First-principles data

Within r²SCAN, monoclinic PbGe2Te3 (space group Cm) ((001)-plane biaxial strain: +1%) is found to have a theoretical direct band gap of 1.060 eV.
ZrPt3S8 (space group P-3m1) was studied in HSE06+D3(BJ), where its theoretical direct band gap equals 1.506 eV, its direction-averaged hole mass mh (harmonic mean) equals 0.782 m0, its Voigt–Reuss–Hill shear modulus equals 31.01 GPa, its Hill Young's modulus EH equals 77.65 GPa, its C11 equals 161.3 GPa and its C12 equals 51.39 GPa.
Within MVS, TiSiN2O (space group Cc) is found to have a theoretical direct band gap of 2.980 eV.
tetragonal LaCu2BiO2Se2 (space group P4mm) was studied in LC-ωPBE, where its theoretical direct band gap equals 5.500 eV.